Simulation summary

Within Boltzmann equation in the hybrid HSE06, orthorhombic SrZnO2 (strontium zinc oxide) (Pnma, no. 62) (temperature: 300) is found to have a mean phonon thermal conductivity at 300 K from Boltzmann transport with the HSE06 hybrid functional of 4.93 W m-1 K-1, a lattice contribution to the thermal conductivity at 300 K, minimized over direction (Boltzmann equation, HSE06 hybrid functional) of 3.82 W m-1 K-1, a ratio of largest to smallest principal lattice thermal conductivity at 300 K from the phonon Boltzmann equation at the HSE06 level of 1.59, an average phonon broadening relative to mode frequency at 300 K from the BTE with the HSE06 hybrid functional of 2.85 % and a coherence fraction κ_C/κ_L at 300 K (HSE06, BTE) of 6.71 %. hexagonal Ti2PbBaO6 (P6_3mc, no. 186) was studied in r2SCANh, where its average volume per atom equals 13.0 Å³ per atom. Within HSE06, tetragonal Be2SeS (P-4m2, no. 115) is found to have a phonon thermal conductivity in the direction of highest conductivity at 300 K from HSE06 Boltzmann transport calculations of 92.93 W m-1 K-1. rhombohedral Ti2FeLiO6 (R3, no. 146) was studied in r2SCAN+U, where its net magnetic moment μ equals 0.00 μ_B/atom. Within r2SCAN, trigonal InS9 (P-3, no. 147) is found to have a reflectance at a wavelength of 58.4 nm from time-dependent density functional theory of 5.9 %, a reflectance at a wavelength of 30.4 nm from time-dependent density functional theory of 0.13 %, a TDDFT absorption depth at 58.4 nm of 18.5 nm, a TDDFT absorption depth at 30.4 nm of 144.3 nm and an absorption length ratio L_abs(30.4 nm)/L_abs(58.4 nm) of 7.8. perovskite sodium antimonate (Pnma, no. 62) was studied in r2SCAN, where its formation energy per atom equals -1.74 eV atom⁻¹. Within r2SCAN, of the electrons alone, at long wavelengths, orthorhombic BeNaB3O6 (Pna2_1, no. 33) is found to have a birefringence Δn of 0.059 and a refr. index of 1.526. Zn3Si2P6H4 (I-42d) was studied in r2SCANh, of the electrons alone, at long wavelengths, where its birefringence Δn equals 0.043 and its refr. index equals 2.660. hexagonal AlBeTa (P6_3/mmc, no. 194) was studied in r2SCAN, where its net magnetic moment μ equals 0.00 μ_B/atom. rhombohedral AlGaF6 (R32, no. 155) was studied in r2SCAN, where its formation energy per atom equals -3.38 eV atom⁻¹. rhombohedral InTlO2 (R-3m, no. 166) was studied in r2SCAN+rVV10, where its net magnetic moment μ equals 0.00 μ_B/atom. Within HSE06, monoclinic GaNaSi7P2 (P2_1/m, no. 11) is found to have an average volume per atom of 20.3 Å³ per atom.